Calculated properties

Ta substituting for Y (14-fold site) in Y6PtIn2 in P-62m (1 in 18) was studied in HSE, where its substitution energy equals 1.46 eV.

Within r²SCAN+rVV10, a (010)-oriented surface of Ag2MnCr2S6 in C2/m, No. 12 (t_film = 5.1 Å) (remark: doubtful: the run may have ended in a false, metastable or unconverged electronic or spin state) is found to have an ionization energy of 5.35 eV.

Within GGA-PBEsol, TiAuAl in P6_3/mmc, No. 194 is found to have an E_form of -0.55 eV per atom.

Ti4InAg5Al6 in Fmmm was studied in r²SCAN, where its E_form equals -0.21 eV per atom.

Within HSE, Cd substituting for Si in A15 Mo3Si in Pm-3n (25% Cd) is found to have a density of states N(E) averaged over approximately EF ± 0.4 eV of 0.390 states/eV per atom.

Within PET-OMat-S (machine-learned potential), a (100)-oriented surface of CaHf2Ir2 in I4/mmm, No. 139 (t_film = 6.6 Å) is found to have a surface energy σ of 1.40 J/m².

The neutral Zr_Bi defect in Hf3Zr3AlBi2 in P-62m, No. 189 (27-atom host supercell) was studied in r²SCAN, where its mean outward NN displacement Δr around the defect equals -0.037 Å and its maximum displacement of a host atom from its unrelaxed position equals 0.141 Å.

Within GGA-PBEsol, Ag2CdGeTe2S2 in C2 (remark: doubtful: the cell and its end members may not have kept one structure) is found to have a formation energy referenced to the I-4 phases of Ag2CdGeTe4 and Ag2CdGeS4 of 33.35 meV atom⁻¹.